DFT results

Within rev-vdW-DF2, the reaction Al(CH3)2Cl* + TiF4* → Al(CH3)2ClF* + TiF3* on Al-terminated γ-TiAl(110) (remark: a much lower path may exist) is found to have a Ti-F bond length in the transition state (breaking bond) of 2.27 Å, a d(Al–F) at the transition state for the incipient bond of 2.02 Å, an imaginary frequency of the transition state (magnitude, rigid slab) of 58 cm^-1, a transition-state net Bader charge of the adsorbate of -1.50 e and an E_ZPE(TS) − E_ZPE(IS) of 0.00 eV.
the dissociation of adsorbed Ti(NH3)F2 into adsorbed Ti(NH3)F and F on the N/Ti-terminated TiN(100) surface was studied in rev-vdW-DF2, where its Ti-F bond length in the transition state (breaking bond) equals 2.83 Å, its imaginary frequency of the transition state (magnitude, rigid slab) equals 85 cm^-1, its transition-state net Bader charge of the adsorbate equals -0.03 e and its E_ZPE(TS) − E_ZPE(IS) equals -0.01 eV.